Calculations on electrons in RbInTe<sub>2</sub> (I4/mcm) with HSE06 + spin-orbit coupling yield a Seebeck coefficient (1e+18 cm⁻³ doping, 600 K) of -475 μV K⁻¹, a Seebeck coefficient (1e+19 cm⁻³ doping, 600 K) of -286 μV K⁻¹, a Seebeck coefficient (1e+20 cm⁻³ doping, 600 K) of -149 μV K⁻¹ and a Seebeck coefficient (1e+21 cm⁻³ doping, 600 K) of -67 μV K⁻¹.